Calculated properties

Within transition-state theory on r²SCAN+rVV10 (no better than guessing on published processes), the initial uptake of tetrakis(dimethylamido)hafnium after the inhibitor (dimethylamino)trimethylsilane (100 Pa; a layer with a one-molecule gap in each cell wherever it stays) on bare W(110) vs. hydroxylated monoclinic ZrO$_2$($\bar{1}$11) (4.5 bridging OH nm⁻²) (p$_{precursor}$ = 10 Pa) (remark: this method missed its lab check on sticking probabilities; first steps on ideal surfaces, not a film's selectivity; this approach missed its lab check on selectivity; uptake on W(110) may be too high) is found to have a log10 of the W(110)/ZrO$_2$ uptake rate ratio at 150 °C of 5.7.